Calculated properties

| Formula | Symmetry | Case | Functional | Mean bond length at the Pd site for 11-fold coordination [Å] |
|---|---|---|---|---|
| Ni2Pd2Au | Pmmm | 1 + 1 superlattice | GGA-PBEsol | 2.654 |